Calculated properties

r2SCAN on HSE06 geometries gives Pb on the Si site in α-quartz silica (defect charge -1, electron spin 1/2, point symmetry ~C1) a net spin on all the O atoms of 0.67 electrons, a net spin on all the Pb atoms of 0.32 electrons and a net spin on all the Si atoms of 0.01 electrons. HSE06 hybrid DFT predicts that Fe at an interstitial site in hexagonal germanium dioxide (minimum-energy geometry along the jump path) (remark: the supercell may bias an open shell's anisotropy; not checked against measurements) has a lowest principal value of the elastic dipole (positive if it expands the crystal) (charge +3, Fermi level at the valence band top) of -5.5 eV, a middle principal value of the elastic dipole (positive if it expands the crystal) (charge +3, Fermi level at the valence band top) of -1.4 eV and a highest principal value of the elastic dipole (positive if it expands the crystal) (charge +3, Fermi level at the valence band top) of 0.3 eV. binary-encounter-Bethe (BEB) theory on G0W0 levels//ωB97X-D3(BJ) predicts that gaseous Si(OMe)2 (name: dimethoxosilicon) (remark: not checked against measurements) has a total electron-impact ionization cross section at 70 eV of 12.6 Å², a total electron-impact ionization cross section at 100 eV of 12.4 Å², a total electron-impact ionization cross section at 200 eV of 10.0 Å², a total electron-impact ionization cross section at 500 eV of 5.95 Å² and a total electron-impact ionization cross section at 1000 eV of 3.62 Å². r2SCAN+rVV10 on rev-vdW-DF2 geometries gives an ordered monolayer of the carboxylic acid C13H23F3O2 (R-COOH → RCOO* + ½ H2, R = 12,12,12-trifluorododecyl) on bare Co(0001) (4.76 molecules per nm², 1 per cell) (remark: this kind of calculation missed its lab check; such changes were mostly too negative) a change in work function on coating of -0.05 eV. r2SCAN meta-GGA predicts that a Zn atom (bonded to 4 O at 1.93 to 2.12 Å) in amorphous In-Ga-Zn oxide (In:Ga:Zn = 5:1:6) (defect-free, quenched sample 6) (remark: such values missed their lab check; a learned potential made the glass) has a quadrupole coupling C_Q of ⁶⁷Zn of 22.9 MHz and a field-gradient asymmetry η of 0.44. harmonic transition-state theory on optB88-vdW//rev-vdW-DF2 gives the fragmentation of surface-bound Ta(CH$_{3}$)$_{3}$Cl$_{2}$ into Ta(CH$_{3}$)$_{2}$Cl$_{2}$ and CH$_{3}$ adsorbates on Al-terminated Al$_{3}$Ta(110) after preadsorption of 17.2 × 10¹⁴ H atoms/cm² (A = 1.4 nm²) (remark: the same calculation in rev-vdW-DF2 missed its lab check on clean surfaces' barriers; the surface itself rearranges; the layer rearranges into a higher form than its reference, and a lower one may exist; the search may have missed a lower arrangement of the layer; may include a further rebuilding of the surface; any barrier to entering the layer is left out; only an estimate, as no saddle converged; may be too fast, as any rise to the separated fragments isn't counted; DFT didn't follow the whole path) a log10 of the reaction probability per collision from the gas (300 °C, if the layer doesn't block it) of -8.6. HISS predicts that Ni at an interstitial site in corundum (alumina) (spin state with total moment 1 μB for defect charge +3 and 2 μB for defect charge +2) (remark: the carrier changes its orbital on the way; from an extrapolated curve; such barriers missed their lab check, and real ones can be far lower) has a classical capture barrier from the configuration-coordinate curves (hole capture at charge +2) of 0.06 eV. r2SCAN meta-GGA predicts that Zn at the coincidence-site interface joining W(001) to TiN(001) (interfacial solute density of one atom per 0.80 nm², 8:9 surface cells in coincidence at 45°, TiN side strained by -0.2% and -0.2%) (remark: this method missed its lab check; an idealized interface, with no sites tried inside the TiN) has a Rice-Wang change in the work of separation per solute atom (negative if embrittling) (solute on the TiN fracture surface) of 2.01 eV and a change in the work of separation per area (solute on the TiN fracture surface) of 0.40 J/m². ωB97X-D3(BJ) gives gaseous Mo(NH2)2Cl2 a dipole moment of 4.30 D. all-electron r2SCAN ΔSCF on r2SCAN+rVV10 geometries gives an S atom (bonded to 2 O and 2 Cl) of gaseous sulfuryl chloride (SO2Cl2) (isolated molecule) a core-level S 2p3/2 binding-energy shift (relative to S bonded to 2 H in gaseous H2S) of 5.46 eV. r2SCAN meta-GGA gives an O atom (of a hydroxyl; neighbours Ga at 1.90 Å (which has 4 O), In at 2.25 Å (6 O), Zn at 2.25 Å (5 O); H at 0.970 Å; 0.97 Å from the defect) at an O vacancy holding two H (charge +2; as one H on metal and a hydroxyl; the missing O was bonded to 1 In, 2 Ga and 1 Zn; nearest metals Ga at 1.8 Å, Ga at 2.3 Å, In at 2.4 Å, Zn at 2.8 Å and Ga at 3.4 Å) in a-InGaZnO (In:Ga:Zn = 2:3:1) (remark: not checked against measurements; a learned potential made the glass; without the cell's charged background, about 0.2 eV higher per unit of positive charge; with the core hole its sign may differ) an initial-state O 1s binding-energy shift (relative to its element's mean in the defect-free film) of 1.59 eV and an initial-state O 1s binding-energy shift (relative to the same atom without the defect) of 2.14 eV. PBEsol on HSE06 geometries predicts that Co on the Hf site in HZO (Pc) (polar orthorhombic phase, Hf and Zr in alternate (001) planes, charge +1, spin 1, about C1 symmetry, nucleus: Hf with 7 O at 2.01 to 2.55 Å, 4.09 Å from the atom with the most spin) (remark: a lower, rearranged state exists; the ground state is unsure; another electronic state than HSE06's) has a net spin on the atom (in its Voronoi cell) of -0.006 electrons. RPBE gives W replacing Sc at the Σ = 3 (112)[1$\bar{1}$0] symmetrical tilt grain boundary in Cu3Au-type Al$_{3}$Sc (boundary loaded with 0.61 solute atoms per nm²) (remark: not checked against measurements) a segregation energy from the same sort of site in bulk Al3Sc (negative if bound) (most stable site) of -1.13 eV. r2SCAN+rVV10 gives the band of the rock of CH3 bonded to Ga and Mo (the higher in wavenumber of 2 such; one mode per cell) at the reacting site after the step GaMe3 → GaMe2* + Me* on clean (110) surface of molybdenum (simulation cell of 1.1 nm²) (remark: such values missed their lab check in r2SCAN+rVV10; the product may have lower forms) a harmonic wavenumber of 664 cm-1 and a harmonic wavenumber with D in place of H of 500 cm-1. DFT-LDA gives perovskite SrTiO3 with 1 Ca for Sr and 1 Zr for Ti in 8 formula units (one quasi-random cell, stress-free, space group P1) (remark: not checked against measurements) a calculated band gap of 2.2 eV. r2SCAN meta-GGA gives an In atom (bonded to 5 O; 3.55 Å from the defect) at interstitial H (charge +1; as a hydroxyl; nearest metals Zn at 2.4 Å, In at 2.8 Å, In at 2.8 Å, In at 2.9 Å and In at 3.2 Å) in amorphous indium-zinc oxide (2:1 In:Zn) (remark: such values missed their lab check, which had only other elements; a learned potential made the glass) a quadrupole coupling C_Q of ¹¹⁵In of 112 MHz and a field-gradient asymmetry η of 0.39. r2SCAN meta-GGA gives an O atom (bonded to 4 Zn; 3.47 Å from the defect) at an O vacancy (charge 0; the missing O was bonded to 1 Ga and 2 Zn; nearest metals Ga at 1.4 Å, Zn at 1.5 Å, Zn at 2.1 Å, Zn at 3.1 Å and In at 3.5 Å) in a-InGaZnO (In:Ga:Zn = 2:1:3) (remark: such values missed their lab check; a learned potential made the glass) a quadrupole coupling C_Q of ¹⁷O of 3.25 MHz and a field-gradient asymmetry η of 0.43. HISS gives an O vacancy near the interface of SiO2 on Ge(001) (2.8 Å into the amorphous SiO2 from interface 2, at a site bonded to 2 Si, Fermi level at the VBM of Ge, against O2 molecules) (remark: one site in one model; not checked against measurements) a formation energy (charge +1) of 7.45 eV and a formation energy (charge 0) of 5.80 eV. HISS gives a vacancy on an As site with S incorporated, near the interface of Al$_{2}$O$_{3}$ on In$_{0.5}$Ga$_{0.5}$As(001) with As termination (1.1 Å beneath the top (001) surface of In$_{0.5}$Ga$_{0.5}$As, As-terminated, in contact with Al$_{2}$O$_{3}$, interface 1) (remark: one site in one model; includes a wider rearrangement of the stack; its depth differs with its charge; not checked against measurements) a binding energy (positive if bound) relative to a free S atom (charge -1 before and after) of 5.26 eV. PBEsol + non-self-consistent spin-orbit coupling on rescaled r2SCAN geometries gives a freestanding [110]-oriented nanowire, 0.56 nm in diameter, of platinum dialuminide (Fm$\bar{3}$m) (6 atoms per unit cell, composition Al$_{4}$Pt$_{2}$, T = 300 K, transport along the wire axis) (remark: not checked against measurements; partly reconstructed from the ideal cut) a ballistic conductance of 3.21 G₀, a ballistic conductance per cross-sectional area of 1.01 ×10¹⁵ S/m², a ratio to the bulk's ballistic conductance per area of 1.18 and a ratio to the bulk's conductivity (at the same constant relaxation time) of 0.779. r2SCAN meta-GGA predicts that tin at the Σ7 (321)[$\bar{1}$11] symmetric tilt grain boundary in fcc iridium (solute on the Ir site 3.5 Å away from the interface plane, boundary area of 0.83 nm² per solute atom) (remark: this method missed its lab check) has a segregation energy from a substitutional site in bulk Ir (negative if bound) of -0.17 eV. PBE0-D3(BJ)//ωB97X-D3(BJ) predicts that the gas-phase protolysis Pt(CH3)2(cod) + PH3 → Pt(CH3)(PH2)(cod) + CH4 (cod: 1,5-cyclooctadiene) (remark: the same calculation in ωB97M-V missed its lab check on activation energies) has a transition-state enthalpy at 298 K (relative to the separated reactants, singlet path, step 2 of 2) of 90.6 kJ/mol. HSE06 on r2SCAN+rVV10 geometries gives O_N at the 180° domain wall parallel to (11$\bar{2}$0) in hexagonal wurtzite GaN (armchair-type IDB, defect with net charge +1e, defect coverage of one per 114 Å², planar wall displacement) (remark: not checked against measurements; uncorrected for its images' field, which can attract the wall) a barrier for the wall to step through the defect (easier direction) of 2.122 eV, a barrier for the wall to step through the defect (harder direction) of 2.122 eV, a highest overall climb for the wall to pass the defect (easier direction) of 2.429 eV and a highest overall climb for the wall to pass the defect (harder direction) of 2.429 eV. PBEsol on HSE06 geometries gives Ge on Zr's site next to Y on Zr's site in monoclinic ZrO2 (P21/c) (charge 0, spin 1/2, about C1 symmetry, nucleus: O with 3 Zr at 2.12 to 2.18 Å and 1 O at 2.20 Å, with the most spin) (remark: a lower, rearranged state exists) an isotropic ¹⁷O hyperfine coupling a of -40.9 MHz, an axial ¹⁷O hyperfine coupling b (A∥ = a + 2b) of -71.9 MHz, a quadrupole coupling eQVzz/h of ¹⁷O of -6.36 MHz and a net spin on the atom (in its Voronoi cell) of 0.459 electrons. binary-encounter-Bethe (BEB) theory on G0W0 levels//ωB97X-D3(BJ) predicts that gaseous MoO2(NMe2) (name: (dimethylamido)dioxomolybdenum) (remark: not checked against measurements) has a total electron-impact ionization cross section at 10 eV of 0.122 Å², a total electron-impact ionization cross section at 12 eV of 0.641 Å², a total electron-impact ionization cross section at 15 eV of 2.15 Å², a total electron-impact ionization cross section at 20 eV of 5.50 Å², a total electron-impact ionization cross section at 30 eV of 10.4 Å² and a total electron-impact ionization cross section at 50 eV of 14.8 Å². DFT (PBEsol) gives a CuInP2S6-type monolayer of CuGaP2S6 (in a form with the mobile ion in the middle plane, moved towards the other metal, on the polar form's lattice) (remark: not checked against measurements) an energy relative to the polar form of 179.28 meV per 10-atom cell. TASK gives near-interface H interstitial in GeO$_{2}$/Ge(111) (bonded to 2 Ge (charge +1) or 1 Ge (charge -1), 6.2 Å into Ge from interface 1) (remark: one site in one model; shallow levels aren't counted) a stable charge with the Fermi level at the VBM of Ge of 1 e and a stable charge with the Fermi level at the CBM of Ge of -1 e. ωB97M-V/SMD//B3LYP-D4 predicts that the aqueous cleavage of the Si-O bond of Si(OH)3-OB(OH)3⁻ (a cluster model of borosilicate glass) by HO2⁻ (keeping its O-O bond) (3 additional explicit water molecules, 1 M etchant, associative mechanism) (remark: this method missed its lab check; the change with temperature is unreliable; continuum solvation is poor at so high a charge) has a Gibbs energy barrier at 80 °C (largest rise from the reactants or any minimum reached first) of 75.3 kJ/mol and a log10 of the Eyring rate per bond in s⁻¹ (80 °C, 1 mol/L of etchant) of 1.7. HSE06 (partly with r2SCAN force constants) + T-matrix and Boltzmann transport predicts that Mg at an interstitial site in diamond (carbon) (-2 charge state, excluding phonon scattering by free carriers) (remark: the same calculation in r2SCAN missed its lab check on dopants that give free carriers; from a small supercell, whose images affect the defect strongly) has a lattice thermal conductivity at 300 K (1e17 defects/cm³) of 2580 W/(m K), a lattice thermal conductivity at 300 K (1e18 defects/cm³) of 2320 W/(m K), a lattice thermal conductivity at 300 K (1e19 defects/cm³) of 1370 W/(m K) and a lattice thermal conductivity at 300 K (1e20 defects/cm³) of 504 W/(m K). rev-vdW-DF2//r2SCAN+rVV10 predicts that the reaction SnCl4(g) → SnCl3* + Cl* (dissociative adsorption) at the two atoms of one dimer (bare Ge and bare Ge) on chlorine-passivated (2×1) reconstruction of the germanium (001) surface, outside the reaction site (surface supercell of 2.56 nm²) (remark: not checked against measurements) has an adsorption energy before reaction (negative if bound) of -0.65 eV and a reaction energy (from the separated reactants to the product) of -1.48 eV. r2SCAN on HSE06 geometries predicts that Fe on Ga's site next to interstitial Li in β-Ga2O3 (C2/m) (charge +1, spin 5/2, on the Ga site with 6 O at a mean 2.00 Å, about C1 symmetry, nucleus: O with 2 Ga at 1.84 Å and 1 Fe at 1.95 Å, 1.95 Å from the atom with the most spin) (remark: in a test radical the isotropic part was over 25% off the all-electron value) has an isotropic ¹⁷O hyperfine coupling a of -18.2 MHz and an axial ¹⁷O hyperfine coupling b (A∥ = a + 2b) of -1.76 MHz. r2SCAN+rVV10 predicts that a parallel bilayer of GaSe-type AlSe on GaSe midway between AbbA BccB and AbbA CaaC stacking (registry given bottom first, anions in caps, strained to a shared lattice constant a) (remark: not checked against measurements) has an energy relative to AbbA BccB stacking of 12.77 meV per unit cell, an interlayer spacing between the facing atomic planes of 3.456 Å and an electrostatic potential step (vacuum above minus below) of 29.2 mV.